Computed values

Formula	Space group	Theory	Remark	Mean distance from the Sn site to its 4 nearest neighbours [Å]
monoclinic SnGe3O7	No. 5	r2SCAN meta-GGA	-	2.347
monoclinic ordered Sn0.25Si0.75	No. 6	DFT (PBEsol)	-	2.585
monoclinic SnCO4	No. 3	DFT (PBEsol)	-	2.009
SiSn	Cm	DFT (PBEsol)	-	2.674
monoclinic ordered Ge0.75Sn0.25	No. 10	DFT (PBE)	-	2.686
monoclinic ordered Sn0.5Si0.5O2	No. 4	r2SCAN meta-GGA	-	1.931
monoclinic ordered Ge2.5Sn0.5N4	No. 6	DFT (PBE)	-	2.006
tetragonal Zr3SnO8	No. 121	DFT (PBE)	doubtful	1.993
orthorhombic SnTi3N4Cl4	No. 35	PBE+D3(BJ)	doubtful	2.179
MgSnO2	Pm	DFT (PBE)	-	2.449
monoclinic In2GeSnO7	No. 8	DFT (PBEsol)	-	1.973